First-principles data

Y3NiCu2Al3 in P-62m by DFT-HSE06 (remark: doubtful: it includes the strain energy of another functional's geometry) -> formation energy -0.55 eV atom⁻¹
BaNiSb in P213 by MS0 (remark: doubtful: it includes the strain energy of another functional's geometry) -> formation energy -0.64 eV atom⁻¹